Simulation summary

hybrid DFT (HSE06) predicts that orthorhombic AuAgCs2S2 (Ama2) (remark: doubtful: it includes the strain energy of another functional's geometry) has an energy relative to the P-6m2 order with 0% unlike pairs of -1.006 meV/atom.

HSEsol+SOC predicts that K2AgAuS2 (Pmmn) (remark: doubtful: it includes the strain energy of another functional's geometry) has an energy relative to the P-6m2 order with 0% unlike pairs of 1.065 meV/atom.

PET-MAD-S 1.6 (machine-learned potential) gives orthorhombic BiCu2Ba2As (Pmma) an energy relative to the P-6m2 order with 0% unlike pairs of -9.626 meV/atom.

rev-vdW-DF2 gives monoclinic ordered W0.5Mo0.5Se2 (Pm) an energy relative to the P-6m2 order with 0% unlike pairs of -1.634 meV/atom.